Simulation summary

| Crystal | Symmetry | System | Functional | Remark | Result |
|---|---|---|---|---|---|
| VZn2Ga | P4/mmm | neutral vanadium vacancy (Vac(V)), periodic cell with 32 atoms | DFT-r2SCAN | - | mean radial shift ⟨Δr⟩ of the defect's first neighbours (negative if inward) -0.038 angstrom; maximum displacement of a host atom from its unrelaxed position 0.049 angstrom |
| GeAsSe | - | phosphorus incorporated on the arsenic sublattice (P(As)) in a sheet, 1 of 12 replaced | DFT-PBEsol | - | ΔE_sub 0.05 eV |
| RbZnInAs2 | C2/m | (100) facet, film 6.7 angstroms in thickness | HISS | - | calculated minimum vertical band gap 1.149 eV |
| SrY2Sn9 | P4/mmm | Hf substituting for Y, 1 in 4 | DFT-PBEsol | - | ΔE_sub 1.91 eV |
| LaYP2 | R-3m | - | optB88-vdW | - | density of electronic states g(E) within roughly 0.4 eV on either side of the Fermi level 0.150 states/eV per atom |
| Cu4Pt4Au | Imm2 | - | PET-OMAD-S (machine-learned potential) | - | average volume per atom 13.7 Å^3/atom |
| GST124 | R-3m | (10-11) facet, film 11.0 angstroms in thickness | DFT-r2SCAN | - | workfunction 4.36 eV |
| YScIr | Pnma | (001) facet, film 12.8 angstroms in thickness | r2SCAN+rVV10 | - | workfunction 3.13 eV |
| L21 YCu2In | - | (110) facet, film 9.2 angstroms in thickness | DFT-PBEsol | - | γ_surf 1.39 J/m2 |
| Ti2Ni9Zn | P4/mmm | neutral nickel vacancy (V(Ni)) (site 2 of 4), periodic cell with 48 atoms | DFT-r2SCAN | - | density of electronic states g(E) within roughly 0.4 eV on either side of the Fermi level 0.586 states/eV per atom; spin polarisation of the electronic states near the Fermi level -39.49 %; net spin magnetic moment per cell 4.819 Bohr magnetons; maximum atom-resolved spin moment 0.491 Bohr magnetons |
| Heusler FeCo2Ge | Fm-3m | Al substituting for Fe, 1 in 8 | DFT-PBEsol | doubtful | spin polarisation of the electronic states near the Fermi level -63.90 % |
| MoSSe | R3m | - | DFT (LDA) | - | hole effective mass m_h* harmonically averaged over directions 1.019 m₀ |
| Zr3NbAl12 | P4mm | neutral zirconium vacancy (V(Zr)) (site 1 of 3), periodic cell with 64 atoms | DFT-PBEsol | - | density of electronic states g(E) within roughly 0.4 eV on either side of the Fermi level 0.302 states/eV per atom |
| Pd3Ag8 | C2/m | (001) surface, 9.8 Å film | DFT (LDA) | doubtful: it includes the strain energy of another functional's geometry | γ_surf 1.71 J/m2 |
| LaTeO4F | C2/m | - | SevenNet-0 (machine-learned potential) | - | average volume per atom 19.0 Å^3/atom |
| Ga2AlAsP2 | C2 | - | DFT-PBEsol | - | average volume per atom 16.7 Å^3/atom |